Computed values

monoclinic In₃YLa₂SeS₅ (Cm, No. 8) was studied in HSE06, where its cell volume per atom equals 28 Å^3/atom. Zn at the Cu position (ZnCu) in tetragonal Cu₂Mg₂Ca (I4/mmm, No. 139) (1 of 10 replaced) was studied in vdW-DF-cx, where its average DOS within approximately ±0.4 eV of the Fermi level equals 0.477 states/eV per atom. triclinic Al₅Ag₄ (P1̄, No. 2) was studied in MACE-MPA-0 (machine-learned potential), where its cell volume per atom equals 17 Å^3/atom. Within HSE12s, the (101̄0) surface plane of hexagonal AgHf₆Sb₂ (P6̄2m, No. 189) (slab thickness = 6.7 Å) is found to have a work function Φ of 4.1 eV.